Simulation summary

BaPdRhGe₂ (space group F222, no. 22) / DFT (r2SCAN) / longest distance from Pd to its first shell of neighbours: 2.513 Å